First-principles data

[DFT-r2SCAN] Pd₄PtCu₃ [No. 71]: reflectivity at 450 nm = 58 %, reflectivity at 550 nm = 65 %, reflectivity at 633 nm = 69 %, reflectivity at 650 nm = 69 %
[DFT-r2SCAN] YPdSi3 [P2/m]: reflectivity at 450 nm = 49 %, reflectivity at 550 nm = 49 %, reflectivity at 633 nm = 50 %, reflectivity at 650 nm = 50 %
[DFT-r2SCAN] YMgRhIn₃ [No. 51]: reflectivity at 450 nm = 56 %, reflectivity at 550 nm = 62 %, reflectivity at 633 nm = 60 %, reflectivity at 650 nm = 59 %
[DFT-r2SCAN] V2InC [P63/mmc]: reflectivity at 450 nm = 51 %, reflectivity at 550 nm = 52 %, reflectivity at 633 nm = 55 %, reflectivity at 650 nm = 55 %
[DFT-r2SCAN] LaAuSn [No. 194]: reflectivity at 450 nm = 43 %, reflectivity at 550 nm = 45 %, reflectivity at 633 nm = 45 %, reflectivity at 650 nm = 46 %
[DFT-r2SCAN] BaCaIr₂N₂ [No. 115]: reflectivity at 450 nm = 40 %, reflectivity at 550 nm = 37 %, reflectivity at 633 nm = 58 %, reflectivity at 650 nm = 59 %
[DFT-r2SCAN] TiNb₁₄In [No. 123]: reflectivity at 450 nm = 54 %, reflectivity at 550 nm = 58 %, reflectivity at 633 nm = 66 %, reflectivity at 650 nm = 67 %
[DFT-r2SCAN] Mg₃PdSn [No. 51]: reflectivity at 450 nm = 71 %, reflectivity at 550 nm = 69 %, reflectivity at 633 nm = 69 %, reflectivity at 650 nm = 69 %